First-principles data

With r²SCAN, we obtain for Ru substituting for Rh at the Σ3 (111)[1-10] symmetric tilt grain boundary in CsCl-type RhAl (substituting on the most compressed Rh site, one solute atom per 0.61 nm²) (remark: not checked against measurements) an E_seg relative to a substitutional site in bulk RhAl (negative if bound) of 0.32 eV.